According to r²SCAN, TiMnFeGa (space group P-43m) (remark: doubtful) has a D(E) averaged from about 0.4 eV below to about 0.4 eV above EF of 0.595 states/eV per atom, a spin polarization around the Fermi energy of -16.19 % and a maximum site-projected spin moment of 3.365 μB.

According to HISS, UPt2In (space group I4/mmm) (biaxially strained by +3% in the (001) plane, cell otherwise fixed) has a D(E) averaged from about 0.4 eV below to about 0.4 eV above EF of 0.459 states/eV per atom and a maximum site-projected spin moment of 1.956 μB.

According to HSE, Ru6Ag6CuNi3 (space group Fmm2) (applied [001]–[100] shear of +6.75%) has a D(E) averaged from about 0.4 eV below to about 0.4 eV above EF of 0.594 states/eV per atom.

At the r2SCAN+D3(BJ)-ATM level, La4LuZr3Bi2Sb2 (space group C2) shows a D(E) averaged from about 0.4 eV below to about 0.4 eV above EF of 1.196 states/eV per atom.

According to GGA-PBEsol, Ti3Ru3IrPt2Sn3 (space group Imm2) (remark: doubtful: the average over energy may be far from the value at the Fermi level itself, and can even change the other way) has a D(E) averaged from about 0.4 eV below to about 0.4 eV above EF of 0.391 states/eV per atom.

At the WC level, YBiS (space group P4/nmm) shows a D(E) averaged from about 0.4 eV below to about 0.4 eV above EF of 0.129 states/eV per atom.

At the LDA (VWN) level, WTa2Al8 (space group C2/m) (-3% uniaxial strain along [001]) shows a D(E) averaged from about 0.4 eV below to about 0.4 eV above EF of 0.399 states/eV per atom.

According to GGA-PBEsol, Ti4InAs3 (space group P63/mmc) has a D(E) averaged from about 0.4 eV below to about 0.4 eV above EF of 0.618 states/eV per atom, a Hill-averaged shear modulus GH of 58.73 GPa, a Young's modulus E in the Hill approximation of 149.7 GPa, a single-crystal elastic constant C11 of 166.3 GPa, a single-crystal elastic constant C12 of 76.09 GPa and a single-crystal elastic constant C13 of 86.72 GPa.